Task: estimate the DFT-r2SCAN result for MnFeGe2 (P6/mmm, no. 191).
Answer: magnetic moment 0.0 μB/atom

Q: What does r²SCAN+U give for Co2MnO4 (Imma)?
A: The crystallographic density Dx is 5.56 g/cc.

Q: What does HSE06 with spin-orbit coupling give for BaW2P2Se2 (Pmm2, no. 25)?
A: The minimum direct gap minus fundamental gap from HSE06 with spin-orbit coupling is 0.08 eV and the spin–orbit lowering of the HSE06 gap Eg is 0.08 eV.

Task: estimate the r²SCAN+U result for Mn3Fe3Sc4Cr2O18 (P31m, no. 157).
Answer: crystallographic density Dx 4.61 g/cc

Task: estimate the r²SCANh result for MoPO4 (P-1, no. 2).
Answer: average volume per atom 11 A^3/atom

Q: What does DFT-r2SCAN give for LiMgCoMo3N6 (P-6c2, no. 188)?
A: The crystallographic density Dx is 6.75 g/cc, the cohesive energy is 5.19 eV atom⁻¹ and the Fermi-level density of states is 0.123 per eV per atom.

Q: What does r²SCAN+rVV10 give for PtGaTaTe5 (C2/m, no. 12)?
A: The formation energy from the elements is -0.4 eV atom⁻¹.

Task: estimate the DFT-r2SCAN result for CuNi3O6 (Cmmm).
Answer: average volume per atom 9 A^3/atom

Q: What does r²SCAN+rVV10 give for AgBi3 (P-3m1, no. 164)?
A: The magnetic moment is 0.0 μB/atom.

Q: What does r²SCAN+U give for Ti3Ru2Ir3Si2O20 (Cmm2, no. 35) (remark: the magnetic order is undecided)?
A: The maximum local magnetic moment is 0.91 μB, the magnetisation μ0M is 0.09 T and the ferromagnetic stabilization energy relative to the lowest competing magnetic order is 0.0 meV per magnetic atom.

Task: estimate the PET-MAD, harmonic, on a structure that the potential relaxed and DFT didn't result for Sr3NiO4 (Immm).
Answer: lowest zone-center optical phonon frequency (MLIP, imaginary shown as negative) 73 1/cm, highest Γ-point phonon frequency without LO-TO splitting (machine-learning potential) 574 1/cm, minimum phonon frequency over cell-doubling q-points with a machine-learned interatomic potential (negative values denote imaginary frequencies) 60 1/cm, largest imaginary phonon frequency from a machine-learning potential (given as negative, 0 if none) 0 1/cm, highest phonon wavenumber calculated with a machine-learning force field 574 1/cm and average phonon frequency from a machine-learning interatomic potential 272 1/cm

Task: estimate the DFT-PBEsol result for Cr2FeP3 (Pnma) (remark: the magnetic order is undecided).
Answer: magnetic moment 0.0 μB/atom